DFT results

According to LAK on r2SCAN geometries, an O atom (bonded to 1 Ga and 2 Zn; to 1 Ga and 3 Zn without the defect; 3.32 Å from the defect) at interstitial H (charge +1; as a hydroxyl; nearest metals In at 2.5 Å, Zn at 2.6 Å, In at 2.6 Å, Zn at 2.7 Å and Ga at 2.9 Å) in amorphous InGaZnO4 of low density (5.53 g/cm³) (remark: such values missed their lab check; a learned potential made the glass; includes a lasting rearrangement of the glass) has a ¹⁷O QCC (C_Q) of 4.04 MHz.